Computed values

[HSE] rhombohedral Sb2Te3 in R-3m, Si_Te defect, Wyckoff 3a site, 6-fold coordinated by Sb, mean neighbour distance 3.17 Å: distance from the Si atom to its nearest neighbour, Sb (charge -2) = 2.82 Å, displacement of the Si atom from the lattice site (charge -2) = 0.01 Å